First-principles data

| Crystal | Symmetry | System | Method | Remark | Result |
|---|---|---|---|---|---|
| monoclinic Bi2 Ga1 O9 Ti1 V1 | Cm, #8 | - | r²SCAN+rVV10 | - | average volume per atom 12 Å³ per atom |
| triclinic Ga1 K1 Mg15 Te32 Zn15 | P1, #1 | - | HSEsol | - | volumetric mass density 4.63 g/cm3; E_hull (compound itself excluded from the hull) 41 meV atom⁻¹ |
| orthorhombic Ca1 La1 O4 Y1 | Pnma, #62 | - | r2SCAN | - | volumetric mass density 5.36 g/cm3; cohesive energy E_c 6.61 eV/atom |
| orthorhombic Pd1 Rb2 Te2 | Immm, #71 | - | DD-RSH-CAM with spin-orbit coupling | - | calculated band gap 1.3 eV |
| rhombohedral As3 Cu2 Zr2 (0001) | R-3m, #166 | - | r2SCAN | - | work function φ 4.9 eV |
| Pd5Cd | C2/m | - | r2SCAN | - | elastic shear modulus 49 GPa; Young's modulus 133 GPa |
| monoclinic C5 Hf2 Sc4 | P2/m, #10 | - | r2SCAN | - | elastic shear modulus 105 GPa; Young's modulus 255 GPa |
| Sn4SF6 | R3 | - | HSE06 | - | calculated minimum vertical gap between the valence and conduction bands 3.54 eV; calculated energy gap including spin-orbit interaction 3.26 eV |
| orthorhombic As1 Cd1 In1 Te1 | Pmn2_1, #31 | - | r²SCAN+rVV10 | - | average volume per atom 31 Å³ per atom |
| orthorhombic Bi2 Ni1 Sr5 | Pbam, #55 | - | r²SCAN+rVV10 | - | volumetric mass density 5.41 g/cm3; E_hull (compound itself excluded from the hull) 86 meV atom⁻¹; cohesive energy E_c 3.12 eV/atom; density of states at the Fermi level 0.18 per eV per atom |
| orthorhombic C5 Hf1 Mo3 Sc1 | Pmn2_1, #31 | - | r2SCAN | - | bulk elastic modulus 294 GPa |
| orthorhombic Rh2 Ta1 | Pnma, #62 | - | r2SCAN | - | average volume per atom 15 Å³ per atom |
| Na6O2Te | Pbam | - | HSE06 | - | calculated band gap 2.1 eV |
| monoclinic Ba1 O6 Pa2 | C2/m, #12 | - | r2SCAN | - | net magnetic moment μ 0.0 Bohr magnetons per atom |
| triclinic Ag8 Cu1 Ga7 Mg15 S32 Sn1 | P1, #1 | - | r²SCANh | - | average volume per atom 22 Å³ per atom |
| monoclinic Hf1 Se4 Sn1 | P2/m, #10 | - | r²SCAN+rVV10 | - | volumetric mass density 6.53 g/cm3; cohesive energy E_c 4.43 eV/atom; density of states at the Fermi level 0.12 per eV per atom |
| diamond cubic Si | Fd-3m, #227 | - | HSE06 | - | valence band complexity factor N_v*K* from HSE06 3.4; HSE06 hole effective mass along the lightest direction 0.37 mₑ; HSE06-calculated hole mass m_h along the highest-mass direction 0.37 mₑ; minimum vertical separation between the two highest valence bands near the VBM (HSE06) 0.00 eV; assured N_v*K* for holes (HSE06) 3.4; assured m*_DOS,h (HSE06) 0.85 mₑ |
| tetragonal Nb1 Ni8 (411) | I4/mmm, #139 | - | r2SCAN | - | work function φ 4.6 eV |
| NiAl2O | I-4m2 | - | r2SCAN | - | calculated band gap 0.0 eV |
| ZnFe2(AsO4)2(OH)2 | P21/c | - | r²SCAN+U | - | ΔV/V_0 on Li insertion 9.9 %; average Li insertion potential vs. Li metal 2.44 V; energy above the convex hull of competing phases when fully loaded with lithium 78 meV atom⁻¹; number of Li atoms inserted per formula unit 2; mean binding energy of lithium atoms in the host's interstices 2.44 eV |
| monoclinic Cu2 Hg1 Se2 Si1 Te2 | C2, #5 | - | r²SCAN+rVV10 | - | net magnetic moment μ 0.0 Bohr magnetons per atom |
| CsAsSe2 | P21/c | - | r2SCAN | - | net magnetic moment μ 0.0 Bohr magnetons per atom |
| tetragonal Cd2 Hg2 Mg1 Se5 | I-4m2, #119 | - | r²SCAN+rVV10 | - | bulk elastic modulus 53 GPa |
| orthorhombic B1 Ga1 O5 Zn2 | Pbam, #55 | - | r2SCAN | - | bulk elastic modulus 185 GPa |
| tetragonal Ag1 Al1 Hg2 Te4 (001) | I-42m, #121 | - | r2SCAN | - | surface energy per unit area 0.1 J/m² |
| orthorhombic Er1 S3 Tl1 Zn1 | Cmcm, #63 | - | r²SCAN+rVV10 | - | bulk elastic modulus 39 GPa |
| orthorhombic Cd1 Ga1 N1 O1 | Pca2_1, #29 | - | HSE06 | - | calculated band gap 1.6 eV |
| monoclinic C9 Sc4 V7 | Cm, #8 | - | r2SCAN | - | net magnetic moment μ 0.0 Bohr magnetons per atom |
| Be2SnSiAs4 | I-4 | (110) surface | band alignment in G0W0 (on r²SCAN's bands) | - | ionization energy (G0W0) 5.89 eV; G0W0 electron affinity of the most stable surface 4.36 eV |
| orthorhombic As1 Ga4 P1 S3 (130) | Pca2_1, #29 | - | r²SCAN+rVV10 | perhaps lowered by a distortion | surface energy per unit area 0.7 J/m² |
| RbAgZrTeSe2 | Cmcm | neutral Ag vacancy | r²SCAN+rVV10 | - | vacancy-induced change in total magnetic moment 0.00 Bohr magnetons |
| monoclinic Al2 Cu3 Ir1 O6 | C2/m, #12 | - | r²SCAN+U | - | net magnetic moment μ 0.0 Bohr magnetons per atom |